Simulation summary

Compound & Space group & Case & Method & Remark & Equilibrium E$_a$ for N-vacancy-assisted diffusion from the ground-state site, Ti-rich [eV] & N-rich equilibrium activation enthalpy of diffusion via V_N, with its most stable site as the zero of energy [eV] \\
\hline
cubic TiN & Fm$\bar{3}$m & Pd dissolved, rich limits from the elemental reference phases or the onset of spontaneous vacancy formation, neglecting secondary compound phases & optB86b-vdW on r2SCAN geometries & the same calculation in r2SCAN missed its lab check & 3.48 & 9.58 \\